Q: What does PBEsol give for orthorhombic Ag3In in Cmmm?
A: The E_f is 0.07 eV per atom.

Q: What does r²SCAN give for monoclinic InAl2AsSb2 in Cm?
A: The E_f is -0.33 eV per atom.

Experimentally, CuAl2 (I4/mcm) has a formation enthalpy of -9.75 kcal/mol (298 K).
Task: estimate the PET-MAD-S 1.6 (machine-learned potential) result for tetragonal copper dialuminide in I4/mmm.
Answer: E_f -0.12 eV per atom

Task: estimate the r²SCAN result for In3Al3N4As2 in P3m1.
Answer: E_f -0.40 eV per atom

Task: estimate the MACE-MPA-0 (machine-learned potential) result for tetragonal Al2Sc5N7 in I-4m2.
Answer: E_f -1.54 eV per atom

Task: estimate the PBEsol result for hexagonal CoCu in P-6m2.
Answer: E_f 0.16 eV per atom

Q: What does SevenNet-0 (machine-learned potential) give for monoclinic Co3Ni4Cu in P2/m?
A: The E_f is 0.05 eV per atom.

Task: estimate the r2SCAN+rVV10 result for trigonal Bi4SeS in P-3m1 (remark: doubtful: it includes the strain energy of another functional's geometry).
Answer: E_f -0.18 eV per atom

Task: estimate the r²SCAN result for Sr3HfZr2O9 in Cmmm.
Answer: E_f -3.64 eV per atom

Q: What does PET-OMat-S (machine-learned potential) give for trigonal PbSi3C2Ge2 in P3m1?
A: The E_f is 0.60 eV per atom.

Q: What does LDA give for TiTaAl4 in Amm2?
A: The E_f is -0.36 eV per atom.

Task: estimate the PBEsol result for monoclinic PdCdP4 in Pc.
Answer: E_f -0.18 eV per atom

Q: What does LDA give for orthorhombic CrReCo2P2 in Pmn21 (remark: doubtful: it includes the strain energy of another functional's geometry)?
A: The E_f is -0.54 eV per atom.

Q: What does SevenNet-0 (machine-learned potential) give for B2 TiPd?
A: The E_f is -0.53 eV per atom.

Q: What does SCAN give for monoclinic Pt2Pd2GeSi3 in Pm (remark: doubtful: it includes the strain energy of another functional's geometry)?
A: The E_f is -0.65 eV per atom.

Q: What does SevenNet-l3i5 (machine-learned potential) give for cubic Cu4NCl in P-43m?
A: The E_f is 0.30 eV per atom.

Task: estimate the LDA result for tetragonal ZnSn2O3 in P4/nmm.
Answer: E_f -1.46 eV per atom

Task: estimate the MACE-MPA-0 (machine-learned potential) result for cubic Nb2Cd3Bi4 in P-43m.
Answer: E_f 0.37 eV per atom

Task: estimate the optB88-vdW result for trigonal Ta2Si4C3Ge3 in P3m1 (remark: doubtful: it includes the strain energy of another functional's geometry).
Answer: E_f 0.24 eV per atom

Task: estimate the LDA result for YAlB2N4 in P-6m2 (remark: doubtful: it includes the strain energy of another functional's geometry).
Answer: E_f 0.16 eV per atom

Q: What does MACE-MPA-0 (machine-learned potential) give for orthorhombic MgMnSn2H6 in Amm2?
A: The E_f is 0.21 eV per atom.

Measurements on Pb2Bi2Te5 (P-3m1) find a formation enthalpy of -225 kJ/mol, or -0.259 eV/atom.
Task: estimate the PBEsol result for monoclinic Pb2Bi2Te5 in Cm.
Answer: E_f -0.22 eV per atom

Q: What does PET-OMat-S+D3(BJ) (machine-learned potential) give for trigonal Ge3S5Se in P3m1?
A: The E_f is -0.32 eV per atom.

Task: estimate the PET-OMat-S (machine-learned potential) result for RuNiPt2 in P4/mmm.
Answer: E_f 0.06 eV per atom